DFT-PBE run on orthorhombic Nb-W compound NbW [Cmmm], at 9 GPa finished: volume = 16.3 Å³/atom
SevenNet-0 (machine-learned potential) run on monoclinic HfZrCN [P2/m], started as P2/m (form 1) finished: volume = 12.4 Å³/atom